Calculated properties

TASK gives InGa4AlSb6 (space group P3m1) a hole effective mass (harmonic mean over directions) of 0.130 m_0.
HSE gives intermetallic CoPtCu (space group P4/nmm) a calculated E_g of 0.00 eV.
r²SCAN predicts that ZrGeO₄ (space group I4₁md) has an effective mass of electrons of 0.40 m_0.
GGA-PBEsol predicts that CsPbCO₃F (space group P6̄m2) has a formation enthalpy of -1.86 eV/atom.
optB88-vdW gives the barium lead fluoride Ba₂PbF₆ (space group Immm) (+1.6% biaxial strain in the (010) plane, other dimensions held) a lowest optical-branch frequency at the BZ center (negative for an imaginary mode) of 56.56 cm⁻¹.
MS2 predicts that intermetallic LiRuPdIn (space group F4̄3m) (remark: doubtful: it includes the strain energy of another functional's geometry) has a formation enthalpy of -0.10 eV/atom.
rVV10 predicts that the tin titanium telluride SnTiTe₄ (space group P2/m) has an atomic volume of 31.3 Å3/atom.
r2SCANh gives double perovskite Sr₂AlTaO₆ (space group Fm3̄m) (+3% biaxial strain in the (110) plane) a calculated E_g of 4.72 eV.
r²SCAN gives intermetallic BaAuSn₃ (space group I4mm) an electronic DOS in a window of about ±0.4 eV centered on the Fermi energy of 0.269 states/eV per atom.
HSE gives the yttrium indium nitride Y₅InN₆ (space group P2/m) (+0.8% biaxial strain in the (010) plane) (remark: without LO-TO splitting) a highest Γ-point phonon frequency of 585 cm⁻¹.
DFT-LDA gives intermetallic PtIn₂ (space group Fm3̄m) (+4.5% shear strain between [110] and [001]) an electronic DOS in a window of about ±0.2 eV centered on the Fermi energy of 0.372 states/eV per atom, a ⟨v_F⟩ of 11.38 10⁵ m/s, a strain energy of 3.975 meV atom⁻¹ and a tangential stress of 1.442 GPa.
HSE predicts that Na2Al2S3Te (space group C2) has a calculated E_g of 4.02 eV.